Calculated properties

According to SevenNet-l3i5 (machine-learned potential), a neutral Te-on-Bi antisite in Pt2BiTe3 in P-3m1 (36-atom cell, from the pure elements) has a formation enthalpy of -0.2 eV.

According to GGA-PBEsol, the point defect V_{O}⁰ in Ca₂LaTaO₆ in R-3 (30-atom supercell, referenced to the pure elements) has a formation enthalpy of 6.5 eV.

At the SevenNet-l3i5 (machine-learned potential) level, a neutral Li vacancy (site 1 of 2) in Cs2Li3GaO4 in Ibam (40-atom cell, from the pure elements) shows a formation enthalpy of 2.9 eV.

At the GGA-PBEsol level, a neutral O interstitial in Sr3NbFe2O9 in P-3m1 (45-atom cell, from the pure elements) shows a formation enthalpy of 1.5 eV.

At the HSE level, the point defect V_{Y}⁰ in Y₃AgIn₅ in P31m (27-atom supercell, referenced to the pure elements) (remark: doubtful: it includes the strain energy of another functional's geometry) shows a formation enthalpy of 2.5 eV.

According to rVV10, the point defect V_{Zn}⁰ (3-fold site) in ordered ZnGe₀.₅Si₀.₅N₂ in Pm (32-atom supercell, referenced to the pure elements) (remark: doubtful: it includes the strain energy of another functional's geometry) has a formation enthalpy of 3.7 eV.

According to HSE, a neutral Ti vacancy in TiMo2SiC4 in P3m1 (32-atom cell, from the pure elements) (remark: doubtful: it includes the strain energy of another functional's geometry) has a formation enthalpy of 6.3 eV.

According to LDA, the point defect V_{Ge}⁰ (next to 2 C) in Ge₃C₂ in Imm2 (supercell of 30 atoms, under germanium-rich conditions) (remark: doubtful: it includes the strain energy of another functional's geometry) has a formation enthalpy of 1.0 eV.